When In2MgSr2 (100) [P4/mbm] (7.9 Å film) is calculated with r2SCAN+D3(BJ), the work function is 2.60 eV.
When Ba4RbCs3As2Sb2 [I4mm] is calculated with GW (G0W0 from HSE06), the calculated band gap E_g is 1.51 eV.
We ran PET-MAD-S 1.6 (machine-learned potential) on tin at the gold position (SnAu) in Au2Nb3 [I4/mmm] (1 in 10) and found that its ΔE_sub is 0.51 eV.
We ran vdW-DF3-opt2 on strontium at the calcium position (SrCa) in Sn2Ir2Ca [Cmme] (1 in 6) and found that its electronic density of states near the Fermi level (within about 0.4 eV) is 0.487 states/eV per atom.
When lead at the zirconium position (PbZr) in TaZr3Y3N8 [R-3m] (1 in 12) is calculated with DFT (PBEsol), the ΔE_sub is 6.92 eV.
When a neutral Mg-on-Y antisite in Mg2YSnN [P4/mmm] (30-atom cell, from the pure elements) is calculated with DFT (PBEsol), the energy of formation is 1.94 eV.
We ran mBEEF on a 2D slab of tantalum triselenide (TaSe3) [P21/m] (1 layer) and found that its electronic density of states near the Fermi level (within about 0.2 eV) is 0.119 states/eV per atom.
When Al3Mn4Ta (110) [P4/mmm] (8.5 Å film) is calculated with r2SCAN meta-GGA, the average nearest-neighbor distance is 2.608 Å, the film thickness measured between the outermost atomic centers is 7.495 Å and the minimum nearest-neighbour distance is 2.580 Å.
When cobalt at the copper position (CoCu) in GaCuBe2Se4 [I-42m] (1 in 4) is calculated with HSE06 hybrid DFT (remark: doubtful), the calculated maximum bandgap in the neighbourhood of the Fermi energy is 1.338 eV.
We ran DFT (PBEsol) on Ni2Pd2TiZr2As4 [Pm] and found that its average volume per atom is 16.2 Å³/atom.
When HgNaRbF6 [P312] is calculated with r2SCAN meta-GGA (remark: doubtful: the average over energy may be far from the value at the Fermi level itself, and can even change the other way), the electronic density of states near the Fermi level (within about 0.4 eV) is 0.623 states/eV per atom.
When the (11-20) surface of SrRhZnIn [R3m] (4.4 Å film) is calculated with r2SCAN meta-GGA, the electronic density of states near the Fermi level (within about 0.2 eV) is 0.615 states/eV per atom.
We ran DFT (PBEsol) on AgNiCaGe (101) [P4/nmm] (11.0 Å film) and found that its work function is 3.38 eV.
When a neutral boron interstitial defect (B_i) in Ni5PtGeSi5 [Pm] (24-atom cell, from the pure elements) is calculated with r2SCAN+rVV10, the energy of formation is 2.45 eV.
We ran rVV10 on a neutral copper interstitial defect (Cu_i) in AuSb2F12 [P-1] (30-atom cell) and found that its electronic density of states near the Fermi level (within about 0.4 eV) is 0.174 states/eV per atom, its electron spin polarization in an energy window around E_F is -57.98 %, its total spin moment per cell is 1 μ_B and its largest atomic spin magnetic moment is 0.387 μ_B.
We ran HSE06 hybrid DFT on Ni2PdFe2Mn (110) [P4/mmm] (7.4 Å film) and found that its magnetization M is 2.06 μ_B/atom.